First-principles data

With r²SCAN+D3(BJ), we obtain for SnGeSe4 in P-3m1 (+1.2% uniaxial strain along [0001]) a strain energy E_s of 0.183 meV per atom and a uniaxial stress (+ tensile, − compressive) of 0.303 GPa.